DFT results

| compound | space group | method | result |
|---|---|---|---|
| Sr2Mg2Ag15 | R-3m | r²SCAN | interband ε2 (3 eV) 1.4; interband ε2 (5 eV) 3.8 |
| NbV₂Rh₃ | P4/mmm | r²SCAN | interband ε2 (3 eV) 23; interband ε2 (5 eV) 10 |
| AgTa2O6 | P4/mmm | r²SCAN | interband ε2 (0.5 eV) 5.1; interband ε2 (0.75 eV) 3.6; interband ε2 (1 eV) 1.5; interband ε2 (1.25 eV) 0.57; interband ε2 (1.5 eV) 2.7; interband ε2 (2 eV) 1.5 |
| V₆RhCu | Pm3̄ | r²SCAN | interband ε2 (0.5 eV) 112; interband ε2 (0.75 eV) 75; interband ε2 (1 eV) 73; interband ε2 (1.25 eV) 62; interband ε2 (1.5 eV) 50; interband ε2 (2 eV) 35 |
| SrRuAsF | P4/nmm | r²SCAN | interband ε2 (3 eV) 8.0; interband ε2 (5 eV) 3.2 |
| SrRuIrSn₂ | P4/nmm | r²SCAN | interband ε2 (0.5 eV) 45; interband ε2 (0.75 eV) 32; interband ε2 (1 eV) 37; interband ε2 (1.25 eV) 25; interband ε2 (1.5 eV) 24; interband ε2 (2 eV) 18 |
| Ta₂PtAl | Immm | r²SCAN | interband ε2 (0.5 eV) 49; interband ε2 (0.75 eV) 50; interband ε2 (1 eV) 37; interband ε2 (1.25 eV) 34; interband ε2 (1.5 eV) 26; interband ε2 (2 eV) 17 |
| NiCd | Fd-3m | r²SCAN | interband ε2 (0.5 eV) 84; interband ε2 (0.75 eV) 39; interband ε2 (1 eV) 30; interband ε2 (1.25 eV) 27; interband ε2 (1.5 eV) 25; interband ε2 (2 eV) 16 |
| LaAgAuSn | F4̄3m | r²SCAN | interband ε2 (3 eV) 8.6; interband ε2 (5 eV) 7.2 |
| Zr2MoZn | P4/mmm | r²SCAN | interband ε2 (3 eV) 26; interband ε2 (5 eV) 10 |
| Yb₃GaC | Pm3̄m | r²SCAN | interband ε2 (0.5 eV) 80; interband ε2 (0.75 eV) 32; interband ε2 (1 eV) 12; interband ε2 (1.25 eV) 7.6; interband ε2 (1.5 eV) 8.1; interband ε2 (2 eV) 11 |
| Sc4GaSiN2 | P-6m2 | r²SCAN | interband ε2 (3 eV) 8.8; interband ε2 (5 eV) 8.5 |
| Ta₂FeNi | Amm2 | r²SCAN | interband ε2 (3 eV) 25; interband ε2 (5 eV) 16 |
| YAuGa₃ | I4̄m2 | r²SCAN | interband ε2 (0.5 eV) 15; interband ε2 (0.75 eV) 45; interband ε2 (1 eV) 36; interband ε2 (1.25 eV) 39; interband ε2 (1.5 eV) 33; interband ε2 (2 eV) 22 |
| Zr₂Zn₂GaAl | P6̄m2 | r²SCAN | interband ε2 (3 eV) 14; interband ε2 (5 eV) 13 |
| rutile CrO2 | P42/mnm | r²SCAN+U | interband ε2 (0.5 eV) 16; interband ε2 (0.75 eV) 16; interband ε2 (1 eV) 16; interband ε2 (1.25 eV) 11; interband ε2 (1.5 eV) 7.4; interband ε2 (2 eV) 2.0 |
| YPdAg₂ | Cmcm | r²SCAN | interband ε2 (3 eV) 9.1; interband ε2 (5 eV) 5.0 |
| ε-NiIn | - | r²SCAN | interband ε2 (0.5 eV) 32; interband ε2 (0.75 eV) 36; interband ε2 (1 eV) 39; interband ε2 (1.25 eV) 29; interband ε2 (1.5 eV) 21; interband ε2 (2 eV) 15 |
| La₈RuAl₂ | C2/m | r²SCAN | interband ε2 (0.5 eV) 74; interband ε2 (0.75 eV) 56; interband ε2 (1 eV) 45; interband ε2 (1.25 eV) 38; interband ε2 (1.5 eV) 33; interband ε2 (2 eV) 25 |
| TaPd₆Ga | P4/mmm | r²SCAN | interband ε2 (0.5 eV) 7.2; interband ε2 (0.75 eV) 11; interband ε2 (1 eV) 35; interband ε2 (1.25 eV) 51; interband ε2 (1.5 eV) 48; interband ε2 (2 eV) 34 |
| Pd2Cu2Au3 | C2/m | r²SCAN | interband ε2 (0.5 eV) 74; interband ε2 (0.75 eV) 32; interband ε2 (1 eV) 21; interband ε2 (1.25 eV) 21; interband ε2 (1.5 eV) 19; interband ε2 (2 eV) 14 |
| Ca₄Ni₃Bi₈ | P4̄m2 | r²SCAN+rVV10 | interband ε2 (3 eV) 4.9; interband ε2 (5 eV) 7.2 |
| Sc₇Mg₂ | P3̄1m | r²SCAN | interband ε2 (3 eV) 9.2; interband ε2 (5 eV) 3.7 |
| Au₆Ga₂Al | P6̄2m | r²SCAN | interband ε2 (0.5 eV) 148; interband ε2 (0.75 eV) 71; interband ε2 (1 eV) 47; interband ε2 (1.25 eV) 29; interband ε2 (1.5 eV) 24; interband ε2 (2 eV) 20 |
| Mn₅Ir | Cmmm | r²SCAN | interband ε2 (0.5 eV) 29; interband ε2 (0.75 eV) 26; interband ε2 (1 eV) 26; interband ε2 (1.25 eV) 28; interband ε2 (1.5 eV) 27; interband ε2 (2 eV) 27 |
| Y₂Au₈Ga | Immm | r²SCAN | interband ε2 (3 eV) 8.2; interband ε2 (5 eV) 6.6 |
| La2TiIr4Ga3 | P-4m2 | r²SCAN | interband ε2 (3 eV) 17; interband ε2 (5 eV) 9.1 |
| Ca₂Cu₂Au | C2/m | r²SCAN | interband ε2 (0.5 eV) 64; interband ε2 (0.75 eV) 50; interband ε2 (1 eV) 32; interband ε2 (1.25 eV) 21; interband ε2 (1.5 eV) 15; interband ε2 (2 eV) 12 |
| CaCu₃Al₅ | Cmcm | r²SCAN | interband ε2 (0.5 eV) 60; interband ε2 (0.75 eV) 44; interband ε2 (1 eV) 43; interband ε2 (1.25 eV) 34; interband ε2 (1.5 eV) 28; interband ε2 (2 eV) 26 |
| ScIrCuSn | F4̄3m | r²SCAN | interband ε2 (0.5 eV) 57; interband ε2 (0.75 eV) 11; interband ε2 (1 eV) 3.9; interband ε2 (1.25 eV) 2.7; interband ε2 (1.5 eV) 16; interband ε2 (2 eV) 14 |
| BaTa₅O₈ | P4/m | r²SCAN | interband ε2 (0.5 eV) 5.7; interband ε2 (0.75 eV) 2.8; interband ε2 (1 eV) 2.8; interband ε2 (1.25 eV) 3.1; interband ε2 (1.5 eV) 3.3; interband ε2 (2 eV) 7.6 |
| Ti3NbAl2 | P-3m1 | r²SCAN | interband ε2 (0.5 eV) 52; interband ε2 (0.75 eV) 42; interband ε2 (1 eV) 32; interband ε2 (1.25 eV) 28; interband ε2 (1.5 eV) 24; interband ε2 (2 eV) 25 |